Calculated properties

CuGaSn$_2$O$_6$ (#146), In$_\text{Sn}$ defect (site 2 of 2), on 1 of 8 sublattice sites by r²SCAN -> density of states N(E) averaged over approximately E$_F$ ± 0.4 eV 0.564 states/eV per atom
RhPt$_4$Al$_5$ (#83), (1 0 1) surface plane, 5.6-Å-thick slab by r²SCAN -> mean nearest-neighbour distance 2.453 Å, separation of the film's two opposite outermost atomic planes 4.771 Å, shortest nearest-neighbor distance 2.429 Å
NbVO5 (Pmn21) by HSE06+D3 -> calculated bandgap 3.34 eV
PtPdTe$_2$Se$_2$ (#14), (0 1 0) surface plane, 9.8-Å-thick slab by PBEsol -> surface energy 0.46 J m⁻²
titanium sesquioxide, (11$\bar{2}$0)-oriented film, thickness ≈ 8 Å, S substituted for the outermost O by PBEsol -> mean nearest-neighbour distance 2.023 Å, distance between the outermost atomic planes 8.036 Å, first-neighbor distance from a substitutional site to the film's host atoms 2.285 Å
Sr$_2$AlO$_4$ (#139), (0 0 1) surface plane, 18.7-Å-thick slab by HSE06 -> density of states N(E) averaged over approximately E$_F$ ± 0.2 eV 0.766 states/eV per atom
ScFe$_4$P$_2$ (#136), (1 0 0) surface plane, 10.2-Å-thick slab by LDA -> net magnetization 0.44 μB/atom
Y$_3$Rh$_2$AgIn$_3$ (#189), Pb$_\text{In}$ defect, 16.7% Pb doping by r2SCAN+rVV10 -> density of states N(E) averaged over approximately E$_F$ ± 0.4 eV 0.531 states/eV per atom